First-principles data

Calculations on a surface Mo atom (bonded to 10 Mo, and to 2 C of the adsorbate; 0.1 Å above the adsorbate-free surface's top heavy atom; one of 3 alike) beside the adsorbed product of the step CoCp2 → Co(C5H5)* + C5H5* on clean Mo(110) surface (adsorption density 0.89 nm⁻²) with r2SCAN on r2SCAN+rVV10 geometries (remark: the product may have lower forms) yield a Bader charge on Mo in the ground state of 0.19 e, a Mo Bader charge (core-hole state, incl. hole charge) of -0.26 e and a peak-to-peak variation of the initial-state molybdenum 3d5/2 shift among like atoms of 0.22 eV.